NbVNi₃ [Cmcm, no. 63] by r²SCAN => magnetic moment 0.00 μB per atom
La₆Au₅Zn [Immm, no. 71] by r²SCAN => computed band gap with spin-orbit coupling 0.00 eV